First-principles data

We ran DFT (r2SCAN) on YCa5 [P2/m] and found that its N(EF) is 0.86 per eV per atom. We ran r²SCAN+rVV10 on Ni2BiTe2 [P6_3/mmc] and found that its N(EF) is 0.54 per eV per atom. We ran DFT (r2SCAN) on Au2RhSc3 [P4/mmm] and found that its N(EF) is 0.59 per eV per atom. When Pd3Au3Al [Cmmm] is calculated with DFT (r2SCAN), the N(EF) is 0.27 per eV per atom. We ran r²SCAN+rVV10 on CrBaRbS4 [P2_1/m] and found that its N(EF) is 0.35 per eV per atom. When Ba2Pt3AuGa4 [P-4m2] is calculated with DFT (r2SCAN), the N(EF) is 0.53 per eV per atom. We ran r²SCAN+U+rVV10 on Mn2SrCsI8 [P-3] and found that its N(EF) is 0.62 per eV per atom. When Zr2Fe2Ir2GaAl [P-4m2] is calculated with DFT (r2SCAN), the N(EF) is 0.36 per eV per atom. We ran r²SCAN+U on MoScEu2O6 [P2_1/c] and found that its N(EF) is 0.96 per eV per atom. We ran DFT (r2SCAN) on Cu12Ge3Si [P4/mmm] and found that its N(EF) is 0.31 per eV per atom. When Hf2Pd3Pt3 [Pmmm] is calculated with DFT (r2SCAN), the N(EF) is 0.092 per eV per atom. We ran DFT (r2SCAN) on Sc3Ru3AlGe2 [P-62m] and found that its N(EF) is 0.40 per eV per atom. We ran DFT (r2SCAN) on CaMg4Ag5 [P4/mmm] and found that its N(EF) is 0.35 per eV per atom. When Ga2InIr2NiZr3 [Amm2] is calculated with DFT (r2SCAN), the N(EF) is 0.43 per eV per atom. We ran DFT (r2SCAN) on ZrBi6O12 [R-3] and found that its N(EF) is 0.37 per eV per atom. When Au3Cu4Ni [I4/mmm] is calculated with DFT (r2SCAN), the N(EF) is 0.30 per eV per atom. We ran DFT (r2SCAN) on In3Zr7N2 [Cmmm] and found that its N(EF) is 0.52 per eV per atom. When K2CaInSb2 [Ibam] is calculated with r²SCAN+rVV10, the N(EF) is 0.22 per eV per atom. When MnCrWTi [F-43m] is calculated with DFT (r2SCAN), the N(EF) is 0.57 per eV per atom. We ran r²SCAN+rVV10 on GaRh2Ba2 [R-3m] and found that its N(EF) is 0.33 per eV per atom. We ran DFT (r2SCAN) on Al7Zn5 [Pmm2] and found that its N(EF) is 0.33 per eV per atom. When Pt2SrO4 [I4_1/a] is calculated with DFT (r2SCAN), the N(EF) is 0.48 per eV per atom. We ran DFT (r2SCAN) on Hf4Ge2CN [P-3m1] and found that its N(EF) is 0.35 per eV per atom. We ran DFT (r2SCAN) on Pd4NiFe [C2/m] and found that its N(EF) is 0.77 per eV per atom.